{"formula": "Sn₃GeSi₂N₈", "sg": "Pm, monoclinic", "case": "(100) in-plane biaxial strain of +1.5%", "xc": "revPBE+D3(BJ)", "calculated energy band gap [eV]": 1.1}
{"formula": "CaSn₂Sb₂", "sg": "P3̄m1, trigonal", "xc": "DFT-PBEsol", "average volume per atom [Å3/atom]": 31}